First-principles data

We ran MACE-MPA-0 (machine-learned potential) on ScZrP2 (R-3m, No. 166) and found that its shear modulus (Hill average) is 82.32 GPa, its Young's modulus (Hill average) is 197.3 GPa, its elastic constant C11 is 216.0 GPa, its elastic constant C12 is 44.25 GPa, its elastic constant C13 is 67.83 GPa and its elastic constant C33 is 189.8 GPa.